Simulation summary

Scandium at the aluminum position in CuAu-I Ga0.5Al0.5As (an ordered alloy) was studied in r2SCAN with HSE06 band edges, where its sole stable charge state equals 0.00 e.
Aluminum at the boron position in BN (boron nitride) [F-43m] was studied in r2SCAN with HSE06 band edges, where its sole stable charge state equals 0.00 e.
Within DD-RSH-CAM, antimony at the arsenic position in As2Se3 (arsenic triselenide) [C2/m] (on the 4i site with 3 Se neighbours at a mean 2.47 Å) (remark: this method missed its lab check) is found to have a sole stable charge state of 0.00 e.
Within HSE06, interstitial O in In4AsP3 [P-43m] (an ordered alloy) (remark: a lower state may be missing; this method missed its lab check) is found to have a sole stable charge state of 0.00 e.
Within r2SCAN with HSE06 band edges, tin at the silicon position in zinc-blende Ge0.5Si0.5 [F-43m] is found to have a sole stable charge state of 0.00 e.
Within r2SCAN+rVV10 with HSE06 band edges, Se on Te's site in α-GeTe [R3m] (remark: this method missed its lab check) is found to have a sole stable charge state of 0.00 e.
Within HSE06, platinum at the tin position in α-tin monoxide (remark: a further charge may be stable; this method missed its lab check) is found to have a sole stable charge state of 0.00 e.
Si on Ti's site in tetragonal PbTiO3 [P4mm] was studied in HSE06 (remark: a further charge may be stable), where its sole stable charge state equals 0.00 e.
Titanium at the silicon position in 3C-silicon carbide was studied in DD-RSH-CAM (remark: this method missed its lab check), where its sole stable charge state equals 0.00 e.
Tin at the silicon position in β-molybdenum disilicide was studied in HSE06 (remark: this method missed its lab check), where its sole stable charge state equals 0.00 e.
Aluminum at the gallium position in GaN (gallium nitride) was studied in r2SCAN with HSE06 band edges, where its sole stable charge state equals 0.00 e.
P on As's site in cubic BAs [F-43m] was studied in r2SCAN with HSE06 band edges, where its sole stable charge state equals 0.00 e.
Mg on Cd's site in wurtzite CdS [P63mc] was studied in r2SCAN+rVV10 with HSE06 band edges, where its sole stable charge state equals 0.00 e.
Within HSE06, tin at the titanium position in Pb2ZrTiO6 (PZT 50/50) [R3m] is found to have a sole stable charge state of 0.00 e.
Within DD-RSH-CAM, selenium at the sulfur position in 2H-tungsten disulfide [P63/mmc] is found to have a sole stable charge state of 0.00 e.
Phosphorus at the nitrogen position in YAl3N4 [Cm] (an ordered alloy, on the 2a site with 4 Al neighbours at a mean 2.02 Å) was studied in r2SCAN with HSE06 band edges (remark: a further charge may be stable), where its sole stable charge state equals 0.00 e.
Sulfur at the selenium position in 2H-molybdenum diselenide was studied in r2SCAN+rVV10 with HSE06 band edges, where its sole stable charge state equals 0.00 e.
Within HSE06, a substitutional lead impurity in Si (silicon) is found to have a sole stable charge state of 0.00 e.
A platinum interstitial in Ge (germanium) was studied in DD-RSH-CAM (remark: a lower state may be missing; a further charge may be stable; this method missed its lab check), where its sole stable charge state equals 0.00 e.
Scandium at the aluminum position in AlAs (aluminum arsenide) was studied in r2SCAN with HSE06 band edges, where its sole stable charge state equals 0.00 e.
Within DD-RSH-CAM, nitrogen at the arsenic position in ordered In0.75Al0.25As [P-43m] (an ordered alloy) is found to have a sole stable charge state of 0.00 e.
Mg on Cd's site in wurtzite CdSe [P63mc] was studied in DD-RSH-CAM, where its sole stable charge state equals 0.00 e.
Within HSE06, interstitial Pt in 2H-WSe2 [P63/mmc] (remark: a lower state may be missing; a further charge may be stable; this method missed its lab check) is found to have a sole stable charge state of 0.00 e.
Aluminum at the bismuth position in rhombohedral bismuth telluride was studied in HSE06 (remark: a further charge may be stable; this method missed its lab check), where its sole stable charge state equals 0.00 e.